At the r2SCAN level, Fe6TeSe5 (R3, rhombohedral) (at 2 GPa) shows a largest spin moment on one atom of 3.177 μB.